Na5TaWS8 (space group P-4), element: Na, temperature: 600, vacancies: 2 / PET-MAD corrected by r2SCAN, by classical dynamics / base-10 logarithm of the sodium tracer diffusivity D* (or its upper bound) at 600 K and 2% vacancies on the Na sublattice, by MD using a DFT-corrected machine-learning potential: -4.74 cm²/s / log₁₀ σ_Na (ionic, 600 K, 2% of Na sites vacant, value or upper limit): 0.33 log₁₀ of S/cm / activation energy for Na diffusion with 2% Na vacancies from MD with a DFT-corrected potential: 0.11 eV